DFT results

At the MACE-MPA-0 (machine-learned potential) level, ScTlSe2O8 (P-3m1) shows a formation energy from the elements of -1.49 eV per atom.